Computed values

TiPd₂Zn [I4/mmm, no. 139] by hybrid DFT (HSE06) (remark: doubtful: it includes the strain energy of another functional's geometry) -> formation energy -0.7 eV per atom
K5ClI4 [Immm] by optB86b-vdW -> calculated band gap 3.8 eV
Ca₂TeO [P4/mmm, no. 123] by DFT-PBEsol -> shear modulus (Hill average) 34.56 GPa, Young's modulus (Hill average) 85.00 GPa, highest zone-centre vibration of the computed cell 311.4 cm⁻¹, Poisson's ratio (Hill average) 0.230, longitudinal speed of sound in a polycrystal 5.041 km/s, transverse speed of sound in a polycrystal 2.987 km/s
Li₂Mg₂TlGaO₆ [C2, no. 5], +1.5% biaxial strain in (001), no Poisson relaxation by DFT-PBEsol (remark: without LO-TO splitting) -> highest zone-center phonon 552 cm⁻¹